vdW-DF-cx run on intermetallic Pd₂Al (space group P6₃/mmc) finished: DOS near EF (about ±0.2 eV) = 0.284 states/eV per atom
GGA-PBEsol run on intermetallic Ti₈Pt (space group I4/mmm) finished: DOS near EF (about ±0.2 eV) = 1.761 states/eV per atom
rSCAN run on copper germanide Cu₂Ge (space group Fm3̄m) finished: DOS near EF (about ±0.2 eV) = 0.366 states/eV per atom, mean Fermi speed = 10.81 10⁵ m/s
GGA-PBEsol run on intermetallic UNiGa₅ (space group P4/mmm) (remark: not the ground state) finished: DOS near EF (about ±0.2 eV) = 0.982 states/eV per atom